First-principles data

crystal, system, method, bond length of the newly formed Cl–Si bond in the product state [Å]
α-cristobalite SiO2(101) with 4.9 F per nm², "ligand transfer F* + BF2Cl → Cl* + BF3, which hands Cl to a top Si atom (originally bonded to 3 O and 1 F), 1.63 nm² cell", r2SCAN+rVV10, 2.01